Q: What does r2SCAN, Reuss's bound at 300 K give for Ir2ZrIn [I4/mmm]?
A: The bulk modulus (Reuss bound) at 300 K calculated with r²SCAN is 203.8 GPa.

Task: estimate the r2SCAN+U result for pyrochlore Mn2In2O7.
Answer: net magnetization 0.5 μ_B/atom

Q: What does r2SCAN+U give for LuTi7V16O32 [I-42m]?
A: The volume is 11 Å^3/atom.

Task: estimate the DFT (r2SCAN) result for Cu2RhO5 [C2/c].
Answer: E_form -0.7 eV atom⁻¹

Q: What does r2SCAN+rVV10 give for Pr3TaO4Cl6 [P63/m]?
A: The ρ is 5.24 g cm⁻³ and the energy above the convex hull of competing phases is 8 meV per atom.

Task: estimate the DFT (r2SCAN) result for ZrAs [P213].
Answer: incompressibility 129 GPa

Q: What does the study of adsorption in BEEF-vdW (on RPBE's structures) give for the Bi2Se(0001) surface [P-3m1] (slab: large)?
A: The Bayesian error estimate σ for the adsorption energy of hydrogen (BEEF-vdW) is 0.08 eV.

Task: estimate the HSE06+D3 result for Cu2ZnSiTeS3 [Cm].
Answer: calculated VBM–CBM gap 2.0 eV